Calculated properties

α-cristobalite SiO2(101) with 4.9 single silanols per nm², band of the O-C stretch of CH3 bonded to O (mixed with the skeletal bend at Si bonded to C and three O; 2 modes per cell) at the reacting site after the step O-H* + Si(nPr)(OMe)3 → O-Si(nPr)(OMe)2* + MeOH, 1.6 nm² cell by rev-vdW-DF2 (remark: such values missed their lab check in r2SCAN+rVV10; the product may have lower forms) => intensity-weighted average harmonic wavenumber 1058 cm⁻¹
diamond cubic Si in Fd-3m, Ge on Si's site next to interstitial N, charge 0, Cs symmetry, local vibrational mode: the highest of 3 found about its light atoms by RPBE at r²SCAN's lattice (remark: further local modes may be missing) => harmonic wavenumber for a supercell of 64 lattice sites with single-k-point sampling 876 cm⁻¹
β-Si3N4 in P63/m, C on Si's site next to Ge on Si's site, charge 0, Cs symmetry, local vibrational mode: the highest of 4, mostly of atoms other than the defect's C, in a phonon gap by PBEsol at r²SCAN's lattice (remark: its lab check passed, but had no case like this) => harmonic frequency 810 cm⁻¹